Calculated properties

HSE predicts that GeTa2Te4 in P21/c has a computed energy band gap of an isolated layer of 0.64 eV.
HSE predicts that Bi4O4I3Cl in Amm2 has a computed energy band gap of an isolated layer of 2.35 eV.
HSE predicts that Mn3PdO8 in R-3m, no. 166 has a computed energy band gap of an isolated layer of 3.41 eV.
HSE gives NbV3O10 in P-4m2 a computed energy band gap of an isolated layer of 2.94 eV.
HSE gives BaC2S2O6F6 in C2/c, no. 15 a computed energy band gap of an isolated layer of 8.36 eV.
r²SCAN+rVV10 predicts that EuOBr in P4/nmm, no. 129 has a computed energy band gap of an isolated layer of 0.00 eV and a computed energy gap in the semiconducting spin channel of a single layer of 4.49 eV.
HSE gives RbTcO2F4 in P-421m a computed energy band gap of an isolated layer of 4.25 eV.
HSE gives CuAlTe2 in Pm, no. 6 a computed energy band gap of an isolated layer of 1.99 eV.
HSE predicts that Mg3Ga2Cl8 in C2/m, no. 12 has a computed energy band gap of an isolated layer of 5.36 eV.
HSE predicts that CrUSe4 in P2/m, no. 10 has a computed energy band gap of an isolated layer of 1.57 eV.
r²SCAN+rVV10 gives AgAuTe2 in Immm, no. 71 a computed energy band gap of an isolated layer of 0.00 eV.
HSE predicts that In2S3 in C2/m, no. 12 has a computed energy band gap of an isolated layer of 2.22 eV.
r²SCAN+rVV10 gives SrV2O2F8 in C2/m, no. 12 a computed energy band gap of an isolated layer of 3.88 eV.
r²SCAN+rVV10 gives Gd2GeI2 in P-3m1 a computed energy band gap of an isolated layer of 0.44 eV and a computed monolayer band gap with spin-orbit coupling of 0.37 eV.
HSE gives NaAlGeSe3 in P21/m, no. 11 a computed energy band gap of an isolated layer of 2.41 eV.
HSE predicts that CuSO3 in C2/m, no. 12 has a computed energy band gap of an isolated layer of 2.84 eV.
r²SCAN+rVV10 gives Ba6Pd2As in C2/m, no. 12 a computed energy band gap of an isolated layer of 0.00 eV.
HSE predicts that PtOF2 in Pca21, no. 29 has a computed energy band gap of an isolated layer of 2.48 eV.
HSE gives MoO(P2O7) in C2/m, no. 12 a computed energy band gap of an isolated layer of 2.78 eV.
HSE predicts that VO(PO4) in P4/n, no. 85 has a computed energy band gap of an isolated layer of 3.30 eV.
r²SCAN+rVV10 gives AgPH2Se2 in C2/m, no. 12 a computed energy band gap of an isolated layer of 2.32 eV and a computed minimum vertical band gap of the free-standing layer of 2.34 eV.
HSE gives Sn2Te5 in C2/m, no. 12 a computed energy band gap of an isolated layer of 1.53 eV.
r²SCAN+U+rVV10 gives Fe7Sb10O18Br8 in P-1, no. 2 a computed energy band gap of an isolated layer of 2.31 eV, a computed single-layer minimum direct Eg (same spin channel) of 2.32 eV and a computed monolayer band gap with spin-orbit coupling of 2.29 eV.
HSE gives InTe in R-3m, no. 166 a computed energy band gap of an isolated layer of 2.23 eV.